Calculated properties

Crystal, Space group, Case, Functional, Remark, Result
Ga4Mn3, R-3m, "(0001) surface plane, 13.0 Å slab", PBEsol, -, surface energy σ 1.51 J/m²
HfIn2, I41/amd, "(001) surface, 6.7 Å film", PBEsol, -, density of states within about 0.2 eV of the Fermi energy 0.557 states/eV per atom
AuTi4Zn, P4/mmm, "(1 1 0) surface plane, 8.5 Å slab", r²SCAN+SOC, doubtful: it includes the strain energy of another functional's geometry, surface energy σ 2.08 J/m²
CuFe3Pt4, P4/mmm, "Mn_{Fe} defect (site 2 of 2), x_Mn = 8.33%", r²SCAN, -, density of states within about 0.4 eV of the Fermi energy 0.597 states/eV per atom; spin polarization near the Fermi level -44.68 %; net spin magnetization integrated over the cell 43.95 Bohr magnetons; maximum spin magnetic moment on a single atom 3.857 Bohr magnetons